ωB97X-D3(BJ) gives the gas-phase insertion In(CH3)3 + GeH2 → In(GeH2CH3)(CH3)2 a In-C distance (broken bond, in the product) of 3.81 Å, a In-C Mayer bond order (broken bond, in the product) of 0.00, a In-Ge distance (new bond in the product) of 2.57 Å, a In-Ge Mayer bond order (new bond in the product) of 0.92, a Ge-C distance (new bond in the product) of 1.96 Å and a Ge-C Mayer bond order (new bond in the product) of 1.06.
ωB97X-D3(BJ) gives the transition state of the gas-phase protolysis InCp + HBr → InBr + CpH (singlet reaction channel) a In-C distance (breaking bond) of 2.81 Å, a In-C Mayer bond order (breaking bond) of 0.81, a H-Br distance (breaking bond) of 1.61 Å, a H-Br Mayer bond order (breaking bond) of 0.60, a In-Br distance (forming bond) of 3.07 Å and a In-Br Mayer bond order (forming bond) of 0.26.
ωB97X-D3(BJ) predicts that the TS of the protolysis In(CH₃)₃(g) + CH₃CH₂OH(g) → In(CH₃CH₂O)(CH₃)₂(g) + CH₄(g) (singlet reaction channel) has a In-C distance (breaking bond) of 2.42 Å, a In-C Mayer bond order (breaking bond) of 0.53, a H-O distance (breaking bond) of 1.22 Å, a H-O Mayer bond order (breaking bond) of 0.45, a In-O distance (forming bond) of 2.21 Å and a In-O Mayer bond order (forming bond) of 0.41.